Calculations on the 4H polytype of NdScO3 (stress-free, space group P31c) with r²SCAN+rVV10 (remark: not checked against measurements; the 4H hexagonal cell's phonons weren't tested) yield a mean neodymium–ligand distance of 2.405 angstrom, an effective coordination number of Nd of 5.7, a mean scandium–ligand distance of 2.099 angstrom and an effective coordination number of Sc of 5.8. With binary-encounter-Bethe (BEB) theory on Hartree-Fock orbitals with an ωB97M-V threshold, we obtain for gaseous SnH2F2 (name: difluorodihydridotin) (remark: not checked against measurements) a total ionisation cross section σ_ion for 200 eV electrons of 4.86 Å², a total ionisation cross section σ_ion for 500 eV electrons of 3.06 Å² and a total ionisation cross section σ_ion for 1000 eV electrons of 1.91 Å². Calculations on the hydrolysis of the Si–H bond of the silicon cluster model Si(SiH3)3-H in water (3 further explicit waters, in pure water, associative path) with ωB97M-V/C-PCM//B3LYP-D4 (remark: this method missed its lab check) yield a Gibbs free energy barrier at 25 °C (largest rise from the reactants or any preceding minimum) of 155.5 kJ/mol and a common logarithm of the transition-state theory (TST) rate per bond per second in pure water at 25 °C of -14.5. Calculations on CCl2I⁻ formation by gas-phase elimination of atomic F from CFCl2I⁻ with ωB97M-V//ωB97X-D3(BJ) (remark: not checked against measurements) yield a D(0 K) of 3.88 eV. With rev-vdW-DF2//r²SCAN+rVV10, we obtain for SiMe3(NHSiMe3) adsorbed on fluorinated α-Al2O3(0001), with 15.3 bridging F per nm² (coverage 0.73 per nm², intact) (remark: not checked against measurements) a binding energy to the surface (negative if bound) of -0.41 eV. With rev-vdW-DF2, we obtain for the conversion of adsorbed CCHC(C)O and adsorbed oxygen into adsorbed CCC(C)O and adsorbed OH on Mo(110) (remark: not checked against measurements) a ΔE of reaction with adsorbates at infinite separation of 1.17 eV. With harmonic transition-state theory on RPBE//rev-vdW-DF2, we obtain for the elementary step AlH3I* + * → AlH3* + I* on Al3Ta(110) with Al termination a log10 of the forward rate coefficient in s⁻¹ at 200 °C of 11.6, a log10 of the forward rate coefficient in s⁻¹ at 300 °C of 11.9, a log10 of the forward rate coefficient in s⁻¹ at 400 °C of 12.0 and a log10 of the reverse rate constant in s⁻¹ at 300 °C, per site at unit coverages of 10.3. Calculations on substitutional Cr on the Rh site at the 1/2⟨110⟩ edge dislocation in Rh (space group Fm-3m) (Burgers vector 1/2⟨110⟩, line along ⟨112⟩, glide plane (111), one defect per 9.3 Å of line) with RPBE on PBEsol geometries (remark: the same calculation in r2SCAN missed its lab check in other metals) yield an E_b to the dislocation, positive if attractive of 0.12 eV. Calculations on the reaction RuO3* → RuO2* + O* on Ru(0001) precovered with 5.9 N per nm² (1.02 nm² cell) with harmonic transition-state theory on optB88-vdW//rev-vdW-DF2 (remark: the same calculation in rev-vdW-DF2 missed its lab check on clean surfaces' barriers; any barrier to entering the layer is left out) yield a log10 of the reactive sticking probability at 300 °C, assuming no blocking by the layer of 0.0. With PBE0-D3(BJ)//ωB97X-D3(BJ) (ωB97X-V for some structures), we obtain for the gas-phase oxidative addition MoCp(CO)(NO) + CH3OH → MoH(CH3O)Cp(CO)(NO) (remark: the same calculation in ωB97M-V missed its lab check on activation energies) an enthalpy barrier at 298 K with respect to the free reactants on the singlet potential energy surface of -16.4 kJ/mol. Calculations on the gas-phase reaction SiH2Br2 + HF → SiHFBr2 + H2 with transition-state theory on r²SCAN-D4//PBE0-D3(BJ) (remark: not checked against measurements; the barrier from the reactants' complex may be much higher) yield a log10 of the rate per molecule in s⁻¹ at a co-reactant partial pressure of 100 Pa and 200 °C of -8.7, a log10 of the rate per molecule in s⁻¹ at a co-reactant partial pressure of 100 Pa and 300 °C of -6.6 and a log10 of the rate per molecule in s⁻¹ at a co-reactant partial pressure of 100 Pa and 400 °C of -5.1. With r2SCAN, we obtain for Fe on Hf's site in monoclinic HfO2 (space group P21/c) (charge -1, 5 unpaired electrons) an on-site spring constant k_min of iron in the most compliant direction of 10.3 eV/Å², a middle eigenvalue of the on-site force-constant matrix of Fe of 12.6 eV/Å² and a Fe self-force constant along the stiffest principal axis of 12.9 eV/Å². With rev-vdW-DF2, we obtain for the reaction Ni(dmap)2* + O* → Ni(CH3N(CH3)CH2C(CH3)O)(dmap)* + OH* on Ni(111) (dmap: 1-dimethylamino-2-propoxide) (remark: this method puts whole depositions too far uphill) a ΔE of reaction with adsorbates at infinite separation of 0.02 eV. With r²SCAN on r²SCAN+rVV10 geometries, we obtain for the reaction Si-O + HF → Si-F + H-O of one molecule with one Si-O bond in BSG oxide with a 4:15 B-to-Si atomic ratio (simulation cell Si30B8O72) (lowest found in a search over such bonds) (remark: barely checked against measurements; the glass is a bond-switching model; probably about 0.2 eV too low, to judge by coupled cluster on molecules) an E_TS (vs. free gas + empty glass) of 0.69 eV. With HSE06 ΔSCF on r²SCAN geometries, we obtain for Cu on Ge's site in diamond-cubic Ge (space group Fd-3m) (at the measured lattice, charge -3, atom: Cu with 4 Ge at 2.28 Å, part of the defect) (remark: such values missed their lab check, which had only other elements; one k-point can split like atoms by about 0.3 eV) a Cu 2p XPS chemical shift vs. interstitial Cu (q = +1) of -1.69 eV. With scalar-relativistic PBE0, we obtain for an isolated neutral Ne–Br atom pair (lowest electronic state found, relative to the separate atoms) (remark: not checked against measurements) an interaction energy at a separation of 1 Å of 56.10 eV, an interaction energy at a separation of 1.1 Å of 36.28 eV, an interaction energy at a separation of 1.2 Å of 24.35 eV, an interaction energy at a separation of 1.3 Å of 16.84 eV, an interaction energy at a separation of 1.4 Å of 11.83 eV and an interaction energy at a separation of 1.5 Å of 8.324 eV.